DFT results

compound, space group, case, experimental value, functional, remark, bulk resistivity at room temperature [uOhm cm]
AgAl₄, "C2/m, #12", on the lattice of AgZn4, -, DFT-PBEsol, -, 4
Sc2ZrN3, Immm, -, -, DFT-PBEsol, -, 10
RhNi4Al5, P4/mmm, -, -, DFT (r2SCAN), -, 8
MgScTi, "P3m1, #156", -, -, DFT (r2SCAN), doubtful, 145
MgScZr, I4mm, -, -, DFT-PBEsol, -, 39
MgLaZn₂Ga, "I4̄m2, #119", -, -, DFT (r2SCAN), -, 26
ScInZr₂C₄, "Cmmm, #65", on the lattice of ScInZr2N4, -, DFT-PBEsol, -, 27
TaNiSi, F-43m, at 5 GPa, -, DFT (r2SCAN), doubtful, 71
CuTaGe, I4/mmm, -, -, DFT-PBEsol, -, 27
MgYPdCu, F-43m, -, -, DFT-PBEsol, -, 22
PtAl5, I4/mcm, -, -, DFT (r2SCAN), -, 19
Mg3Ca, Pm-3m, -, -, DFT (r2SCAN), -, 8
rutile-type iridium oxide, -, -1.5% uniaxial strain along [001], "unstrained IrO2 (rutile, P42/mnm): resistivity = 35 μΩ cm (bulk)", DFT (r2SCAN), -, 9
CaPt₃P, "P4mm, #99", -, -, DFT (r2SCAN), -, 27
NbMo3CN, Imm2, -, -, DFT-PBEsol, -, 31
LaRhP, P-6m2, -, -, DFT (r2SCAN), -, 72
Ta₃Ir, "Pm3̄n, #223", -, -, DFT-PBEsol, -, 21
Zr₂CO, "R3m, #160", -, -, DFT-PBEsol, -, 28
CaYZn, "I4mm, #107", -, -, DFT (r2SCAN), -, 56
Ti₄GaC₂S, "P6̄m2, #187", -, -, DFT (r2SCAN), -, 20
Rh₂ZnGe, "Fm3̄m, #225", -, -, DFT-PBEsol, -, 13
Hf2CN, I41/amd, -, -, DFT (r2SCAN), -, 12
Sc2TiN3, Immm, -, -, DFT-PBEsol, -, 15
PtNiAl₂, "I4̄m2, #119", -, -, DFT-PBEsol, -, 11
BaNiSn₂, "R3̄m, #166", on the lattice of BaPdSn2, -, DFT-PBEsol, -, 25
Cu₂IrAg, "Pmmm, #47", -, -, DFT (r2SCAN), -, 18
Y2S, P4/nmm, -, -, DFT-PBEsol, -, 74
Cd4LaY, F-43m, -, -, DFT-PBEsol, -, 51
WNb₂CN₂, "Amm2, #38", -, -, DFT-PBEsol, doubtful, 31
WTi, "Fd3̄m, #227", -, -, DFT-PBEsol, -, 20
TiB₃, "C2/m, #12", -, -, DFT-PBEsol, -, 11
Mo₄InB₂P, "P6̄m2, #187", -, -, DFT-PBEsol, -, 29